First-principles data

Calculations on the potassium cadmium phosphide KCdP (No. 194) with r2SCAN+rVV10 yield a theoretical density of 3.73 g cm⁻³, a signed distance to the hull of all other phases (positive above) of 13 meV/atom and an atomization energy per atom of 2.40 eV/atom.
With r2SCAN meta-GGA, we obtain for the yttrium zirconium iron silicide YZrFe₄Si₄ (No. 123) a theoretical density of 5.74 g cm⁻³, a signed distance to the hull of all other phases (positive above) of 15 meV/atom, an atomization energy per atom of 5.27 eV/atom and a DOS at the Fermi level of 0.34 per eV per atom.
Calculations on BiAsSe₃ (No. 160) with rev-vdW-DF2 yield a theoretical density of 6.68 g cm⁻³ and a signed distance to the hull of all other phases (positive above) of 29 meV/atom.
With r2SCAN+rVV10, we obtain for Mn4P2S (R-3m) a theoretical density of 4.52 g cm⁻³ and an atomization energy per atom of 4.09 eV/atom.
Calculations on the dysprosium cobalt titanium oxide Dy₂CoTiO₆ (No. 14) with r2SCAN meta-GGA yield a theoretical density of 7.79 g cm⁻³ and a signed distance to the hull of all other phases (positive above) of 14 meV/atom.
Calculations on intermetallic Co₂VAl (No. 225) with r2SCAN+rVV10 yield a theoretical density of 7.00 g cm⁻³, a signed distance to the hull of all other phases (positive above) of -81 meV/atom, an atomization energy per atom of 5.10 eV/atom and a DOS at the Fermi level of 0.28 per eV per atom.
With r2SCAN meta-GGA, we obtain for AlNb3O6 (R-3) a theoretical density of 5.31 g cm⁻³, an atomization energy per atom of 6.71 eV/atom and a DOS at the Fermi level of 0.09 per eV per atom.
Calculations on WCr2RuRh6 (Amm2) with r2SCAN meta-GGA yield a theoretical density of 12.16 g cm⁻³, an atomization energy per atom of 5.50 eV/atom and a DOS at the Fermi level of 0.935 per eV per atom.
With r2SCAN meta-GGA, we obtain for the yttrium magnesium gallium silicide Y₃Mg₃Ga₂Si (No. 189) a theoretical density of 4.19 g cm⁻³, a signed distance to the hull of all other phases (positive above) of 66 meV/atom, an atomization energy per atom of 3.63 eV/atom and a DOS at the Fermi level of 0.61 per eV per atom.
Calculations on the chromium niobium nitride CrNb₃N₄ (No. 221) with DFT (PBE) yield a theoretical density of 7.68 g cm⁻³, an atomization energy per atom of 6.60 eV/atom and a DOS at the Fermi level of 0.48 per eV per atom.
With r2SCAN+D4, we obtain for CNCl (chlorocyanogen) (No. 59) a theoretical density of 1.72 g cm⁻³ and a signed distance to the hull of all other phases (positive above) of 455 meV/atom.
Calculations on LiFeSi2O6 (P32) with r2SCAN+U yield a theoretical density of 1.38 g cm⁻³ and a signed distance to the hull of all other phases (positive above) of 170 meV/atom.
With r2SCAN+U, we obtain for the iron oxide Fe₃O₅ (No. 63) a theoretical density of 4.54 g cm⁻³ and a DOS at the Fermi level of 0.073 per eV per atom.
Calculations on CoAsTe (No. 14) with DFT (PBEsol) yield a theoretical density of 8.09 g cm⁻³ and a DOS at the Fermi level of 0.23 per eV per atom.
Calculations on the cobalt vanadium fluoride CoVF₈ (No. 15) with r2SCAN+U yield a theoretical density of 2.95 g cm⁻³ and a signed distance to the hull of all other phases (positive above) of 7 meV/atom.
Experiment gives VCl2 (P-3m1) a density of 3.09 g/cm³ (293 K) and a cohesive energy of 3.98 eV per atom (heats of formation). Calculations on CdI2-type vanadous chloride (No. 164) with DFT (PBE) yield a theoretical density of 2.72 g cm⁻³, a signed distance to the hull of all other phases (positive above) of -49 meV/atom and an atomization energy per atom of 3.97 eV/atom.